Ca18HfSn11O42 (P1) | HSE06 | calculated band gap: 4.59 eV